First-principles data

| Formula | Symmetry | Case | Functional | Result |
|---|---|---|---|---|
| Ge6Si3C | R3m | +2.4% biaxial strain in the (0001) plane | PBEsol | average DOS within approximately ±0.2 eV of the Fermi level 0.066 states/eV per atom; strain-induced change in total energy 12.91 meV per atom; average in-plane normal stress (+ tensile, − compressive) 4.221 GPa |
| HfPd8 | I4/mmm | - | PBEsol | average DOS within approximately ±0.2 eV of the Fermi level 0.941 states/eV per atom |
| HgI | Pm3̄m | under 0.5 GPa pressure | LDA | average DOS within approximately ±0.2 eV of the Fermi level 0.328 states/eV per atom; Fermi-surface average of vF 8.714 10⁵ m/s |
| V | Fm3̄m | - | SCAN | average DOS within approximately ±0.2 eV of the Fermi level 1.545 states/eV per atom; Fermi-surface average of vF 3.589 10⁵ m/s |
| BaZn₂Si | P6₃/mmc | - | HSEsol | average DOS within approximately ±0.2 eV of the Fermi level 0.351 states/eV per atom; ΔE (vs. R3m phase) 21.17 meV per atom |
| Ta3Nb2Rh | P4/mmm | - | PBEsol | average DOS within approximately ±0.2 eV of the Fermi level 0.825 states/eV per atom |
| FePd₂Ga | P4/mmm | - | PBEsol | average DOS within approximately ±0.2 eV of the Fermi level 1.013 states/eV per atom; Fermi-surface average of vF 1.973 10⁵ m/s; spin polarisation near the Fermi level -84.87 %; max. atomic spin moment ms 2.838 Bohr magnetons; element-resolved orbital moment for the most magnetic element 0.125 Bohr magnetons; Hill shear modulus 56.92 GPa |
| Co₃Ge₂S₂ | R3̄m | +4.5% [0001]/[11̄00] shear strain | AM05 | average DOS within approximately ±0.2 eV of the Fermi level 0.692 states/eV per atom; max. atomic spin moment ms 0.004 Bohr magnetons |